Relaxed structures from a DFT study of a free-standing 1.57 nm diameter [110] nanowire of TaP (I41md); 58 atoms per repeat

They can include metastable forms, forms that only their symmetry keeps from distorting, and reference structures, such as a clean host or a free molecule. Many lattices were held, and may come from another functional.

A wire (29 P and 29 Ta atoms), relaxed in PBEsol:
58
Lattice="4.702 0 0 0 26.5 0 0 -13.25 22.9497" pbc="T F F"
P 3.527 6.625 5.334
P 1.198 4.256 5.36
P 1.153 8.994 5.36
P 3.503 1.531 6.041
P 3.55 11.719 6.041
Ta 3.54 4.248 6.349
Ta 1.176 6.625 6.283
Ta 3.513 9.002 6.349
Ta 1.186 2.094 6.412
Ta 1.165 11.156 6.412
P 0.128 0.683 8.247
P 0.026 5.452 8.173
P 2.325 7.798 8.173
P 2.223 12.567 8.247
P 2.412 3.172 8.252
P 4.642 10.078 8.252
Ta 0.074 3.107 9.127
Ta 2.379 5.478 9.135
Ta 4.674 7.772 9.135
Ta 2.277 10.143 9.127
Ta 2.455 0.876 9.188
Ta 4.599 12.374 9.188
P 3.537 -0.518 10.985
P 1.307 2.019 11.017
P 3.565 4.281 10.996
P 1.176 6.625 10.987
P 3.489 8.969 10.996
P 1.044 11.231 11.017
P 3.517 13.768 10.985
Ta 1.176 -0.171 11.874
Ta 3.636 1.9 11.949
Ta 1.215 4.32 11.907
Ta 3.527 6.625 11.917
Ta 1.136 8.93 11.907
Ta 3.417 11.35 11.949
Ta 1.175 13.421 11.874
P 0.058 3.191 13.771
P 2.372 5.439 13.79
P 4.681 7.811 13.79
P 2.293 10.059 13.771
P 2.479 0.602 13.888
P 4.574 12.648 13.888
Ta 0.191 1.015 14.736
Ta 2.433 3.085 14.689
Ta 0.004 5.495 14.717
Ta 2.347 7.755 14.717
Ta 4.62 10.165 14.69
Ta 2.16 12.235 14.736
P 1.248 4.362 16.541
P 1.103 8.888 16.541
P 3.489 1.737 16.679
P 3.527 6.625 16.677
P 3.564 11.513 16.68
Ta 1.154 2.128 17.314
Ta 3.595 4.165 17.296
Ta 3.458 9.085 17.296
Ta 1.197 11.122 17.314
Ta 1.176 6.625 17.475

A wire (29 P and 29 Ta atoms), relaxed in r2SCAN:
58
Lattice="4.702 0 0 0 26.5 0 0 -13.25 22.9497" pbc="T F F"
P 3.527 6.625 5.245
P 1.196 4.259 5.282
P 1.155 8.991 5.282
P 3.479 1.564 5.806
P 3.574 11.686 5.806
Ta 1.176 6.625 6.231
Ta 1.181 2.081 6.325
Ta 3.54 4.25 6.288
Ta 3.513 9 6.288
Ta 1.17 11.169 6.325
P 0.028 5.449 8.137
P 2.323 7.801 8.137
P 0.208 0.651 8.208
P 2.433 3.137 8.194
P 4.62 10.113 8.194
P 2.143 12.599 8.208
Ta 0.1 3.085 9.103
Ta 2.38 5.464 9.112
Ta 4.673 7.786 9.112
Ta 2.251 10.165 9.103
Ta 2.496 0.84 9.21
Ta 4.557 12.41 9.21
P 3.514 -0.598 11.017
P 1.329 2.016 11.014
P 3.577 4.273 10.988
P 1.176 6.625 10.981
P 3.476 8.977 10.988
P 1.022 11.234 11.014
P 3.539 13.848 11.017
Ta 1.169 -0.18 11.857
Ta 1.224 4.311 11.927
Ta 3.527 6.625 11.934
Ta 1.127 8.939 11.927
Ta 1.182 13.43 11.857
Ta 3.651 1.875 11.974
Ta 3.403 11.375 11.974
P 0.064 3.175 13.804
P 2.376 5.437 13.824
P 4.677 7.813 13.824
P 2.287 10.075 13.804
P 2.466 0.567 13.914
P 4.587 12.683 13.914
Ta 2.44 3.07 14.749
Ta 4.613 10.18 14.749
Ta 0.176 0.991 14.755
Ta 0.003 5.489 14.773
Ta 2.348 7.761 14.773
Ta 2.175 12.259 14.755
P 1.24 4.362 16.602
P 1.111 8.888 16.602
P 3.534 1.707 16.759
P 3.527 6.625 16.776
P 3.519 11.543 16.759
Ta 1.194 2.153 17.423
Ta 3.586 4.133 17.366
Ta 3.467 9.117 17.366
Ta 1.157 11.097 17.423
Ta 1.175 6.625 17.547

A wire (29 P and 29 Ta atoms, net moment 3.7 μB), relaxed in r2SCAN:
58
Lattice="4.702 0 0 0 26.5 0 0 -13.25 22.9497" pbc="T F F"
P 3.527 6.625 5.244
P 1.195 4.265 5.281
P 1.156 8.986 5.281
P 3.478 1.569 5.8
P 3.575 11.682 5.8
Ta 1.176 6.625 6.233
Ta 1.179 2.087 6.318
Ta 3.54 4.253 6.286
Ta 3.513 8.997 6.286
Ta 1.172 11.164 6.318
P 0.026 5.45 8.137
P 2.325 7.8 8.137
P 0.2 0.658 8.198
P 2.427 3.143 8.191
P 4.626 10.107 8.191
P 2.151 12.592 8.198
Ta 0.094 3.088 9.1
Ta 2.378 5.466 9.115
Ta 4.675 7.785 9.115
Ta 2.257 10.163 9.1
Ta 2.489 0.846 9.195
Ta 4.564 12.404 9.196
P 3.535 -0.572 10.991
P 1.323 2.012 11.01
P 3.574 4.274 10.992
P 1.175 6.625 10.987
P 3.479 8.976 10.992
P 1.028 11.238 11.01
P 3.518 13.822 10.991
Ta 1.197 -0.179 11.866
Ta 1.221 4.309 11.932
Ta 3.527 6.625 11.941
Ta 1.13 8.941 11.932
Ta 1.154 13.429 11.866
Ta 3.644 1.88 11.968
Ta 3.409 11.37 11.968
P 0.058 3.17 13.808
P 2.371 5.441 13.833
P 4.682 7.809 13.833
P 2.293 10.079 13.808
P 2.477 0.566 13.926
P 4.576 12.684 13.926
Ta 0.189 0.993 14.791
Ta 2.433 3.068 14.753
Ta 0.002 5.479 14.779
Ta 2.349 7.771 14.779
Ta 4.62 10.182 14.753
Ta 2.162 12.256 14.791
P 1.199 4.33 16.648
P 1.152 8.92 16.648
P 3.527 6.625 16.75
P 3.486 1.706 16.771
P 3.567 11.543 16.771
Ta 1.151 2.068 17.356
Ta 3.531 4.146 17.384
Ta 3.522 9.103 17.384
Ta 1.2 11.182 17.356
Ta 1.175 6.625 17.531
